[r²SCAN] amorphous InGaZnO4 of low density (4.75 g/cm³), O atom (bonded to 1 In, 1 Ga and 1 Zn; 3.70 Å from the defect) at an O vacancy holding two H (charge +2; as one H on metal and a hydroxyl; the missing O was bonded to 2 In and 1 Ga; nearest metals Ga at 1.7 Å, In at 2.0 Å, In at 2.4 Å, Ga at 3.3 Å and Zn at 3.8 Å) (remark: not checked against measurements; a learned potential made the glass; without the cell's charged background, about 0.2 eV higher per unit of positive charge; with the core hole its sign may differ): initial-state contribution to the O 1s binding energy shift from the average over O atoms in the defect-free film = 0.16 eV, O 1s BE shift (initial state only, same atom, defective minus pristine) = 0.19 eV